Computed values

HSE06 run on monoclinic Ba12BiO32V7 [Cm, No. 8] finished: computed bandgap = 4.2 eV
r2SCAN run on tetragonal Al2BiSb [I-42d, No. 122] finished: enthalpy of formation = -0.1 eV atom⁻¹
r2SCAN run on Hf2Sb [I4/mmm] finished: area-weighted mean surface energy from the Wulff construction = 1.35 J m-2, Wulff area ratio A_{hkl}/A_total for the dominant form = 51 %, flatness of the equilibrium crystal shape = 1.13, crystal elongation from the Wulff construction = 1, equilibrium morphology sphericity = 0.93, E_form (5 nm NP) = -0.260 eV atom⁻¹
PET-MAD run on monoclinic LiBiO3 (lithium bismuthate) [C2/m, No. 12], (001) facet finished: MLIP molecular adsorption energy of H2O (MLIP-relaxed structures) = -0.59 eV